DFT results

## unmodified RuAl (110) surface, ordered monolayer of the alcohol C8H18O (R-OH → RO* + ½ H2, R = octyl)
rev-vdW-DF2 results
remark: not checked against measurements; r2SCAN+rVV10's magnetism here may be an artefact; a small difference, which magnifies errors
differential reaction energy per molecule from 3.19 to 3.99 molecules/nm² (negative = favorable): -1.9 eV
differential reaction energy per molecule from 3.99 to 5.32 molecules/nm² (negative = favorable): -1.4 eV